aqueous cleavage of the Ge-H bond of GeH(GeH3)2-H (a cluster model of germanium) by HF with HCl, with 3 extra waters treated explicitly, 1 mol L⁻¹ preassembled etchant, direct pathway involving no adduct by ωB97M-V/SMD//B3LYP-D4 (remark: this method missed its lab check; ωB97M-V's barriers for Ge and SiGe are far above those from measured etch rates) → gas-phase electronic part of the Gibbs energy barrier at 25 °C 53.6 kJ/mol, continuum solvation part of the Gibbs energy barrier at 25 °C 23.2 kJ/mol, zero-point part of the Gibbs energy barrier at 25 °C -7.4 kJ/mol, thermal enthalpy part of the Gibbs energy barrier at 25 °C 4.2 kJ/mol, entropic (-TΔS) part of the Gibbs energy barrier at 25 °C 46.9 kJ/mol
Si–N bond-breaking reaction between H2SO4 and SiF3-N(SiH3)2 (silicon nitride in the cluster approximation) under aqueous conditions, associative route in 1 M pre-associated etchant with 3 extra explicit solvent waters by ωB97M-V/SMD//B3LYP-D4 (remark: this method missed its lab check; ωB97M-V's Si-N barriers are far below those from measured etch rates) → gas-phase electronic part of the Gibbs energy barrier at 25 °C -52.3 kJ/mol, continuum solvation part of the Gibbs energy barrier at 25 °C 46.4 kJ/mol, zero-point part of the Gibbs energy barrier at 25 °C -1.9 kJ/mol, thermal enthalpy part of the Gibbs energy barrier at 25 °C -1.2 kJ/mol, entropic (-TΔS) part of the Gibbs energy barrier at 25 °C 60.5 kJ/mol
HF attack on a Sc(OH)2(H2O)-NHSc(OH)2(H2O) cluster representing ScN with Sc–N bond rupture in aqueous medium, explicit solvation by 3 further H2O, 1 mol dm⁻³ etchant, mechanism in which the metal first coordinates the new ligand by ωB97M-V/SMD//B3LYP-D4 (remark: this method missed its lab check; the metal has fewer neighbors than in many solids, so may react far more easily than its film; the metal may hold too few waters; ωB97M-V's barriers on metals are below measured ones; forms with a further bridge, which can be much lower, were left out) → gas-phase electronic part of the Gibbs energy barrier at 25 °C 85.0 kJ/mol, continuum solvation part of the Gibbs energy barrier at 25 °C -10.2 kJ/mol, zero-point part of the Gibbs energy barrier at 25 °C -5.7 kJ/mol, thermal enthalpy part of the Gibbs energy barrier at 25 °C -0.9 kJ/mol, entropic (-TΔS) part of the Gibbs energy barrier at 25 °C -0.3 kJ/mol
aqueous cleavage of the Si-C bond of Si(OH)3-CH2SiH3 (a cluster model of SiC or SiCO) by OH⁻ with N(CH3)4⁺, associative route in 1 M pre-associated etchant with 3 extra explicit solvent waters by ωB97M-V/SMD//B3LYP-D4 (remark: this method missed its lab check) → gas-phase electronic part of the Gibbs energy barrier at 25 °C 135.0 kJ/mol, continuum solvation part of the Gibbs energy barrier at 25 °C -33.6 kJ/mol, zero-point part of the Gibbs energy barrier at 25 °C -0.4 kJ/mol, thermal enthalpy part of the Gibbs energy barrier at 25 °C -2.0 kJ/mol, entropic (-TΔS) part of the Gibbs energy barrier at 25 °C 5.3 kJ/mol
aqueous-phase oxidation of Si(OH)3-SiH3 (a model cluster for silicon) by ClO⁻ at the Si-Si bond, 3 additional explicit water molecules, 1 M etchant, single-step oxidation by ωB97M-V/SMD//B3LYP-D4 (remark: this method missed its lab check) → gas-phase electronic part of the Gibbs energy barrier at 25 °C -88.1 kJ/mol, continuum solvation part of the Gibbs energy barrier at 25 °C 51.5 kJ/mol, zero-point part of the Gibbs energy barrier at 25 °C 13.1 kJ/mol, thermal enthalpy part of the Gibbs energy barrier at 25 °C -3.0 kJ/mol, entropic (-TΔS) part of the Gibbs energy barrier at 25 °C 61.2 kJ/mol
Si–N bond-breaking reaction between HF and Si(NH2)F2-NHSiH3 (silicon nitride in the cluster approximation) under aqueous conditions, 3 additional explicit H₂O, etchant at 1 mol L⁻¹, associative reaction path by ωB97M-V/SMD//B3LYP-D4 (remark: this method missed its lab check; ωB97M-V's Si-N barriers are far below those from measured etch rates) → gas-phase electronic part of the Gibbs energy barrier at 25 °C -25.0 kJ/mol, continuum solvation part of the Gibbs energy barrier at 25 °C 6.2 kJ/mol, zero-point part of the Gibbs energy barrier at 25 °C 4.2 kJ/mol, thermal enthalpy part of the Gibbs energy barrier at 25 °C -2.2 kJ/mol, entropic (-TΔS) part of the Gibbs energy barrier at 25 °C 55.4 kJ/mol
the aqueous cleavage of the Si-C bond of Si(OH)3-CH3 (a cluster model of a low-k organosilicate) by HF2⁻, 3 further explicit waters, etchant at 1 mol/L, associative path by ωB97M-V/SMD//B3LYP-D4 (remark: this method missed its lab check; B3LYP-D4 and ωB97M-V disagree, so the saddle may be misplaced) → gas-phase electronic part of the Gibbs energy barrier at 25 °C 49.8 kJ/mol, continuum solvation part of the Gibbs energy barrier at 25 °C 46.8 kJ/mol, zero-point part of the Gibbs energy barrier at 25 °C 2.4 kJ/mol, thermal enthalpy part of the Gibbs energy barrier at 25 °C 1.5 kJ/mol, entropic (-TΔS) part of the Gibbs energy barrier at 25 °C 48.4 kJ/mol
GeH(SiH3)2-H + HF2⁻ (aqueous Ge-H cleavage, SiGe cluster model), 3 additional explicit water molecules, 1 M etchant, direct pathway without adduct formation by ωB97M-V/SMD//B3LYP-D4 (remark: this method missed its lab check; ωB97M-V's barriers for Ge and SiGe are far above those from measured etch rates) → gas-phase electronic part of the Gibbs energy barrier at 25 °C 40.3 kJ/mol, continuum solvation part of the Gibbs energy barrier at 25 °C 41.2 kJ/mol, zero-point part of the Gibbs energy barrier at 25 °C 1.9 kJ/mol, thermal enthalpy part of the Gibbs energy barrier at 25 °C 2.2 kJ/mol, entropic (-TΔS) part of the Gibbs energy barrier at 25 °C 48.7 kJ/mol